DFT results

Q: What does r2SCAN give for VPtB [Cmcm]?
A: The unscreened plasma energy of free electrons is 5.09 eV, the least unscreened plasma energy over polarisations is 2.93 eV, the lowest plasmon is 16.63 eV, the plasmonic quality −ε1/ε2 at 633 nm is 0.04, the sunlight absorbed by an opaque piece is 36 % and the daylight through a 10 nm film is 16 %.

Task: estimate the HSE06 result for Ba2YZrO6 [C2/m].
Answer: calculated gap of one spin 5.85 eV

Task: estimate the r²SCAN+U result for BaLaCuCoO5 [P4mm].
Answer: bulk modulus 129 GPa

Q: What does r2SCAN give for SrAmO4 [Pbcm]?
A: The mean Bader basin volume (Sr) is 16.7 Å³, the mean Bader basin volume (Am) is 13.8 Å³ and the mean Bader basin volume (O) is 14.2 Å³.

Q: What does r²SCAN+rVV10 give for La4RhSe3 [Cmmm]?
A: The states at the Fermi level is 0.69 per eV per atom.

Task: estimate the r²SCAN+rVV10 result for K3Y2US6 [C2/m].
Answer: hole mass (along b) 8.1 m_e and hole mass (along a) 8.1 m_e

Task: estimate the r2SCAN result for FeNi5 [Amm2].
Answer: resistivity times mean free path along worst axis 10.6 ×10⁻¹⁶ Ω m² and spin polarisation of current 63 %

Q: What does r2SCAN give for Mo5Sb4 [I4/m]?
A: The reflectance (450 nm) is 51 %, the reflectance (550 nm) is 48 %, the reflectance (633 nm) is 47 % and the reflectance (650 nm) is 47 %.

Task: estimate the r2SCAN result for 121Sb Mössbauer spectroscopy of LaCeMn2Sb2O2 [P4mm].
Answer: mean isomer shift against InSb 1.31 mm/s

Q: What does r2SCAN give for Y2Ir3Ge5 [Ibam] (remark: metallic, and in good metals electrons carry most of the heat)?
A: The bulk over shear modulus is 2.69, the longitudinal sound speed is 4.71 km/s, the transverse sound speed is 2.35 km/s, the mean sound speed is 2.63 km/s, the Debye temperature is 300 K and the minimum lattice thermal conductivity is 0.76 W/(m K).

Q: What does r²SCAN+U shifted to the HSE06 gap give for Na2NiHfO4 [P2/m]?
A: The refractive index at long wavelengths is 1.87, the electronic permittivity is 3.51, the refractive index at 589 nm is 1.90, the birefringence at long wavelengths is 0.104, the birefringence at 589 nm is 0.114 and the Abbe number is 40.

Q: What does r²SCAN+U+rVV10 give for MoO(OH) [P2_1/m]?
A: The calculated least direct gap is 3.43 eV.